Calculations on Co3Ag (space group I4/mmm, No. 139) (ferromagnetic) with PBE yield a magnetic moment of 1.30 μB per atom.

Calculations on CoCuAl2 (space group R3m) with PET-OMat-S (machine-learned potential) yield an elastic stiffness coefficient c44 of 57.20 GPa, a Poisson's ratio (Voigt–Reuss–Hill average) of 0.312, an aggregate compressional wave velocity VP of 5.744 km s⁻¹, a polycrystalline shear wave velocity of 3.002 km s⁻¹ and a θD^el of 421.5 K.

With PBE, we obtain for MnFe (space group Pm-3m, No. 221) an average volume per atom of 11.1 Å^3/atom.

Calculations on Ni5CoSi2Ge (space group Amm2) with revPBE yield an electronic density of states near the Fermi level (within about 0.2 eV) of 0.519 states/eV per atom.